[r²SCAN] ThHg3 (P63/mmc): K_0 = 82 GPa